First-principles data

Crystal & Method & Valence band offset of Bi$_2$SiO$_5$ with respect to Si [eV] & Conduction band offset of Bi$_2$SiO$_5$ with respect to Si [eV] \\
\hline
orthorhombic Bi$_2$SiO$_5$(110)/cubic Si(100), fit 3 & r2SCAN+rVV10 with HSE06 band edges & -2.29 & 0.328 \\